Formula; Symmetry; Method; V (MLIP-relaxed) [A^3/atom]; Energy of formation from structural optimisation using only a machine-learning force field [eV per atom]; ML-predicted energy above hull at the ML-relaxed geometry [meV/atom]
monoclinic SrLiBO3; C2/c; a learned potential, which relaxed it where DFT didn't; 10.85; -2.927; 45
cubic SrPtB (strontium platinum boride); P213; a learned potential, which relaxed it where DFT didn't; 18.28; -0.463; 188
hexagonal Ti-Pb compound TiPb; P6/mmm; a learned potential, which relaxed it where DFT didn't; 23.11; -0.068; 70
cubic Sc-Be compound ScBe; Pm-3m; a learned potential, which relaxed it where DFT didn't; 15.81; -0.069; 46
orthorhombic BaMgPdH5 (barium magnesium palladium hydride); Amm2; a learned potential, which relaxed it where DFT didn't; 11.49; -0.337; 120
cubic CsGe2O3F3; F-43m; a learned potential, which relaxed it where DFT didn't; 13.06; -2.360; 157
orthorhombic LaBeN2 (lanthanum beryllium nitride); Immm; a learned potential, which relaxed it where DFT didn't; 12.83; -1.052; 186
tetragonal CaRuN2 (calcium ruthenium nitride); P4/mmm; a learned potential, which relaxed it where DFT didn't; 12.28; -0.285; 130
tetragonal Mg4Ni2ZnGe (magnesium nickel zinc germanide); I4/mcm; a learned potential, which relaxed it where DFT didn't; 17.03; -0.186; 89
tetragonal Li-Y-Os compound LiY2Os2; P4/mbm; a learned potential, which relaxed it where DFT didn't; 20.69; 0.149; 367
tetragonal Li2LaAlO4 (lithium lanthanum aluminum oxide); I-42m; the learned potential PET-MAD, at its own relaxed structure and not DFT's; 11.15; -2.988; 36
tetragonal SrSbTe2; P4/mmm; a learned potential, which relaxed it where DFT didn't; 33.58; -0.929; 135
cubic Ni2BeSi (nickel beryllium silicide); Fm-3m; a learned potential, which relaxed it where DFT didn't; 9.81; -0.518; -27
cubic K2Pb2Te3 (potassium lead telluride); I213; a learned potential, which relaxed it where DFT didn't; 34.96; -0.688; 20
orthorhombic Y-Zr compound YZr2; Cmcm; a learned potential, which relaxed it where DFT didn't; 25.46; 0.093; 93
orthorhombic NiGe2P3; Imm2; a learned potential, which relaxed it where DFT didn't; 18.24; -0.166; 58
orthorhombic PtBeSi (platinum beryllium silicide); Fmmm; a learned potential, which relaxed it where DFT didn't; 13.94; -0.292; 252
monoclinic YSiTe; P21/m; a learned potential, which relaxed it where DFT didn't; 24.27; -0.927; 214
tetragonal TiNbRhH2 (titanium niobium rhodium hydride); P4/nmm; a learned potential, which relaxed it where DFT didn't; 10.41; -0.445; 35
tetragonal BaAu2Si2 (barium gold silicide); I4/mmm; a learned potential, which relaxed it where DFT didn't; 21.16; -0.381; 69
orthorhombic BaYTe4 (barium yttrium telluride); Cmcm; a learned potential, which relaxed it where DFT didn't; 35.19; -1.346; 88
trigonal Nb4N3 (niobium nitride); P-3m1; a learned potential, which relaxed it where DFT didn't; 11.87; -1.027; 140
cubic Li-Sc-Ir-Sn compound LiScIrSn; F-43m; a learned potential, which relaxed it where DFT didn't; 16.49; -0.766; 1
hexagonal Mo2SiC; P63/mmc; a learned potential, which relaxed it where DFT didn't; 12.62; -0.109; 185